Calculated properties

- NaSiO2(OH) (P21): r2SCAN+rVV10 magnetic moment 0.00 μB per atom
- Ag2PbGeS4 (Ama2, no. 40): r²SCAN mass density 5.68 g/cm³, energy relative to competing phases -1 meV/atom, E_coh per atom 3.44 eV per atom
- BaNiO2 (Fdd2, no. 43): r2SCAN+U largest atom-resolved magnetic moment 1.60 μB, μ_0M_s 0.00 T, lowest energy among non-FM spin configurations, referenced to FM -10 meV per magnetic atom
- LiCoFeO3 (C2/m, no. 12), gap: HSE06, wavelength: 589, thickness: 500: r2SCAN+U with independent particles and HSE06's gap high-frequency dielectric constant ε∞ in the independent-particle approximation 4.82
- cubic perovskite CsYbF3: the free ion's multiplets free-ion μ_eff of the f ion at room temperature 0.00 μB
- Bi3Ga2Te3Br9 (C2/m), no spin: r2SCAN+D4 mass density 4.93 g/cm³
- Ca2LaFe3O8 (Pmc21, no. 26): r2SCAN+U mass density 4.94 g/cm³, energy relative to competing phases -3 meV/atom
- CeGa6 (P4/nbm, no. 125): PBE calculated bandgap 0.00 eV